Simulation summary

| crystal | symmetry | functional | result |
|---|---|---|---|
| monoclinic LiEuAsS3 | P21/c | DFT (r2SCAN) | mean Bader effective charge QB of Li 0.90 e; mean Bader effective charge QB of Eu 1.54 e; mean Bader effective charge QB of As 0.76 e; mean Bader effective charge QB of S -1.07 e |
| Ba3Au2 | R-3c | DFT (r2SCAN) | mean Bader effective charge QB of Ba 1.06 e; mean Bader effective charge QB of Au -1.59 e |
| MnCo2 | Cmcm | DFT (r2SCAN) | mean Bader effective charge QB of Mn 0.45 e; mean Bader effective charge QB of Co -0.22 e |
| tetragonal Ta5Co4P4 | I4/m | DFT (r2SCAN) | mean Bader effective charge QB of Ta 1.10 e; mean Bader effective charge QB of Co -0.08 e; mean Bader effective charge QB of P -1.30 e |
| monoclinic Ca8AuGa2 | C2/m | DFT (r2SCAN) | mean Bader effective charge QB of Ca 1.18 e; mean Bader effective charge QB of Au -3.38 e; mean Bader effective charge QB of Ga -3.04 e |
| orthorhombic Au2SnP2 | Cmcm | DFT (r2SCAN) | mean Bader effective charge QB of Au -0.31 e; mean Bader effective charge QB of Sn 0.49 e; mean Bader effective charge QB of P 0.07 e |
| monoclinic C4H8Cl4N3O2P3 | Cc | r²SCAN+rVV10 | mean Bader effective charge QB of C 0.21 e; mean Bader effective charge QB of H 0.04 e; mean Bader effective charge QB of P 3.48 e; mean Bader effective charge QB of O -1.37 e; mean Bader effective charge QB of N -2.14 e; mean Bader effective charge QB of Cl -0.62 e |
| monoclinic C5HN9O4 | P21/c | r²SCAN+rVV10 | mean Bader effective charge QB of C 0.88 e; mean Bader effective charge QB of H 0.56 e; mean Bader effective charge QB of O -0.46 e; mean Bader effective charge QB of N -0.35 e |
| tetragonal YMgSb2 | P4/nmm | r²SCAN+rVV10 | mean Bader effective charge QB of Y 1.60 e; mean Bader effective charge QB of Mg 1.52 e; mean Bader effective charge QB of Sb -1.56 e |
| orthorhombic NaBaAlS3 | Pnma | DFT (r2SCAN) | mean Bader effective charge QB of Na 0.87 e; mean Bader effective charge QB of Ba 1.50 e; mean Bader effective charge QB of Al 2.34 e; mean Bader effective charge QB of S -1.57 e |
| Y2WCrSi2C | Cm | DFT (r2SCAN) | mean Bader effective charge QB of Y 1.70 e; mean Bader effective charge QB of W 0.15 e; mean Bader effective charge QB of Cr 0.54 e; mean Bader effective charge QB of Si -1.15 e; mean Bader effective charge QB of C -1.80 e |
| monoclinic CaZn2IrO6 | C2/c | DFT (r2SCAN) | mean Bader effective charge QB of Ca 1.59 e; mean Bader effective charge QB of Zn 1.36 e; mean Bader effective charge QB of Ir 2.29 e; mean Bader effective charge QB of O -1.10 e |
| tetragonal Cu2MnSnTe4 | I-42m | r²SCAN+rVV10 | mean Bader effective charge QB of Cu 0.21 e; mean Bader effective charge QB of Mn 0.93 e; mean Bader effective charge QB of Sn 0.77 e; mean Bader effective charge QB of Te -0.53 e |
| monoclinic CsKWS4 | P21/m | r²SCAN+rVV10 | mean Bader effective charge QB of Cs 0.84 e; mean Bader effective charge QB of K 0.84 e; mean Bader effective charge QB of W 1.82 e; mean Bader effective charge QB of S -0.87 e |
| monoclinic Pd4AuSn | C2/m | DFT (r2SCAN) | mean Bader effective charge QB of Pd -0.16 e; mean Bader effective charge QB of Au -0.28 e; mean Bader effective charge QB of Sn 0.92 e |
| tetragonal Zr5Fe2Pd | I4/mcm | DFT (r2SCAN) | mean Bader effective charge QB of Zr 1.08 e; mean Bader effective charge QB of Fe -1.72 e; mean Bader effective charge QB of Pd -1.93 e |
| Ag9In2Ga | P4/mmm | DFT (r2SCAN) | mean Bader effective charge QB of Ag -0.13 e; mean Bader effective charge QB of In 0.44 e; mean Bader effective charge QB of Ga 0.25 e |
| tetragonal Ga4Al | P4/mmm | DFT (r2SCAN) | mean Bader effective charge QB of Ga -0.23 e; mean Bader effective charge QB of Al 0.92 e |
| monoclinic ZrMn6Fe6 | Cm | DFT (r2SCAN) | mean Bader effective charge QB of Zr 1.53 e; mean Bader effective charge QB of Mn 0.14 e; mean Bader effective charge QB of Fe -0.39 e |
| monoclinic C14H8N2O4 | Pc | r²SCAN+rVV10 | mean Bader effective charge QB of C 0.24 e; mean Bader effective charge QB of H 0.11 e; mean Bader effective charge QB of O -0.85 e; mean Bader effective charge QB of N -0.47 e |
| cubic ScCoNiZn | F-43m | DFT (r2SCAN) | mean Bader effective charge QB of Sc 1.48 e; mean Bader effective charge QB of Co -0.57 e; mean Bader effective charge QB of Ni -0.78 e; mean Bader effective charge QB of Zn -0.13 e |
| monoclinic SrBO2(OH) | P21/c | DFT (r2SCAN) | mean Bader effective charge QB of Sr 1.67 e; mean Bader effective charge QB of H 0.64 e; mean Bader effective charge QB of B 2.40 e; mean Bader effective charge QB of O -1.57 e |
| tetragonal Rb4NpF10 | I4/m | r²SCAN+U | mean Bader effective charge QB of Rb 0.92 e; mean Bader effective charge QB of Np 3.17 e; mean Bader effective charge QB of F -0.68 e |
| orthorhombic LaIr5Si2 | Immm | DFT (r2SCAN) | mean Bader effective charge QB of La 1.66 e; mean Bader effective charge QB of Ir -0.93 e; mean Bader effective charge QB of Si 1.50 e |